* AgTiZr, (100) film, about 9 Å thick, with copper in place of the outermost silver: PBEsol DOS near E<sub>F</sub> (about ±0.2 eV) 1.154 states/eV per atom, spin polarization P close to the Fermi level 6.37 %, maximum local spin moment 0.831 μ_B
* PdZrAs2 (P4/nmm), (100) surface, 5.8 Å film: HSE06 (remark: doubtful) DOS near E<sub>F</sub> (about ±0.2 eV) 0.329 states/eV per atom
* C<sub>5</sub>Hf<sub>2</sub>NbTa<sub>2</sub> (I4/mmm): r²SCAN+D3(BJ)-ATM DOS near E<sub>F</sub> (about ±0.2 eV) 0.283 states/eV per atom
* CoRu<sub>2</sub>(0001) slab (P-3m1), film 12.6 angstroms in thickness: HSE06 DOS near E<sub>F</sub> (about ±0.2 eV) 0.568 states/eV per atom, spin polarization P close to the Fermi level -27.45 %, maximum local spin moment 2.236 μ_B
* W7Ag (Cmmm), (100) surface, 7.9 Å film: r²SCAN+SOC DOS near E<sub>F</sub> (about ±0.2 eV) 0.675 states/eV per atom
* Al<sub>8</sub>Ir<sub>2</sub>Rh(001) slab (Immm), film 17.1 angstroms in thickness: r²SCAN+SOC DOS near E<sub>F</sub> (about ±0.2 eV) 0.304 states/eV per atom
* Ni<sub>2</sub>RuW(100) slab (I-4m2), film 7.4 angstroms in thickness: PBEsol DOS near E<sub>F</sub> (about ±0.2 eV) 1.132 states/eV per atom
* Ba<sub>2</sub>InO<sub>4</sub> (I4/mmm): PBEsol DOS near E<sub>F</sub> (about ±0.2 eV) 1.065 states/eV per atom, Hill shear modulus 43.28 GPa, Young's modulus (Voigt–Reuss–Hill average) 112.4 GPa, elastic tensor component C<sub>11</sub> 161.0 GPa, elastic tensor component C<sub>12</sub> 53.20 GPa, elastic tensor component C<sub>13</sub> 61.49 GPa
* Ir<sub>5</sub>MoV<sub>4</sub>(110) slab (P4/mmm), film 3.9 angstroms in thickness: LDA (remark: doubtful) DOS near E<sub>F</sub> (about ±0.2 eV) 1.165 states/eV per atom
* CuLaRuY(110) slab (F-43m), film 9.8 angstroms in thickness: r²SCAN+SOC (remark: doubtful) DOS near E<sub>F</sub> (about ±0.2 eV) 0.661 states/eV per atom
* Co5Al (P-62m), (10-10) surface, 11.2 Å film: r2SCAN DOS near E<sub>F</sub> (about ±0.2 eV) 0.781 states/eV per atom, spin polarization P close to the Fermi level -59.63 %, maximum local spin moment 1.953 μ_B
* GePtSn(110) slab (F-43m), film 6.6 angstroms in thickness: r²SCAN+SOC (remark: doubtful) DOS near E<sub>F</sub> (about ±0.2 eV) 0.441 states/eV per atom
* alpha-BiLi(110) slab, film 21.3 angstroms in thickness: optB86b-vdW DOS near E<sub>F</sub> (about ±0.2 eV) 0.286 states/eV per atom
* CaIn<sub>7</sub>Pd<sub>2</sub> (I4/mmm): HSE12 DOS near E<sub>F</sub> (about ±0.2 eV) 0.295 states/eV per atom
* ZrCrAlC (P-6m2), (11-20) surface, 6.1 Å film: BLYP DOS near E<sub>F</sub> (about ±0.2 eV) 0.613 states/eV per atom, spin polarization P close to the Fermi level 6.83 %, maximum local spin moment 1.814 μ_B
* BiLa<sub>2</sub>Te(11-20) slab (R-3m), film 9.2 angstroms in thickness: optB88-vdW DOS near E<sub>F</sub> (about ±0.2 eV) 0.582 states/eV per atom
* TaNb2 (I4/mmm), (001) surface, 9.8 Å film: PBEsol DOS near E<sub>F</sub> (about ±0.2 eV) 1.048 states/eV per atom
* Au<sub>4</sub>Zn(10-11) slab (R-3m), film 10.0 angstroms in thickness: vdW-DF2 DOS near E<sub>F</sub> (about ±0.2 eV) 0.299 states/eV per atom
* BaGaZn(010) slab (Pnma), film 7.3 angstroms in thickness: PBEsol DOS near E<sub>F</sub> (about ±0.2 eV) 0.767 states/eV per atom
* HfNbSi<sub>6</sub>Ti (Imm2): LDA DOS near E<sub>F</sub> (about ±0.2 eV) 0.611 states/eV per atom
* VSnS4 (Pmn21), sheet, 2 layers: optB86b-vdW (remark: doubtful: the cells may differ in a second way, such as a distortion that only some of them made, so their differences needn't come from the stated change) DOS near E<sub>F</sub> (about ±0.2 eV) 0.409 states/eV per atom
* AlFe<sub>5</sub>V<sub>4</sub>(110) slab (P4/mmm), film 6.0 angstroms in thickness: PBEsol DOS near E<sub>F</sub> (about ±0.2 eV) 0.909 states/eV per atom, spin polarization P close to the Fermi level -11.58 %, maximum local spin moment 0.364 μ_B
* Co<sub>4</sub>Ga<sub>3</sub>V(100) slab (I4/mmm), film 6.0 angstroms in thickness: r2SCAN (remark: doubtful) DOS near E<sub>F</sub> (about ±0.2 eV) 0.598 states/eV per atom, spin polarization P close to the Fermi level -34.00 %, maximum local spin moment 1.239 μ_B
* Ca2AgCu2 (C2/c), (100) surface, 14.2 Å film: HSE06 DOS near E<sub>F</sub> (about ±0.2 eV) 0.404 states/eV per atom
* La<sub>5</sub>Mg<sub>6</sub>Sr, (001) film, thickness ≈ 8 Å, indexed as {110} in the underlying cubic cell: r2SCAN (remark: doubtful) DOS near E<sub>F</sub> (about ±0.2 eV) 1.271 states/eV per atom
* ReMo2Se6 (Cm, #8), atomically thin sheet, 1L: rVV10 DOS near E<sub>F</sub> (about ±0.2 eV) 0.534 states/eV per atom
* Ag<sub>2</sub>Sn(100) slab (I4/mmm), film 5.5 angstroms in thickness: r²SCAN+SOC DOS near E<sub>F</sub> (about ±0.2 eV) 0.277 states/eV per atom
* CoGeLaN(100) slab (P4/nmm), film 5.7 angstroms in thickness: r2SCAN DOS near E<sub>F</sub> (about ±0.2 eV) 0.465 states/eV per atom, spin polarization P close to the Fermi level -18.48 %, maximum local spin moment 1.632 μ_B
* Cu<sub>2</sub>Mg<sub>3</sub>Rh, (110) film, thickness ≈ 9 Å: r2SCAN (remark: doubtful) DOS near E<sub>F</sub> (about ±0.2 eV) 0.614 states/eV per atom
* ScZr5N6 (C2/m), (010) surface, 9.6 Å film: r2SCAN DOS near E<sub>F</sub> (about ±0.2 eV) 0.369 states/eV per atom
* Pt2Pd3Cu (P4/mmm), (110) surface, 7.8 Å film: r2SCAN DOS near E<sub>F</sub> (about ±0.2 eV) 1.358 states/eV per atom
* LaPt(100) slab (Cmcm), film 5.9 angstroms in thickness: PBEsol DOS near E<sub>F</sub> (about ±0.2 eV) 0.587 states/eV per atom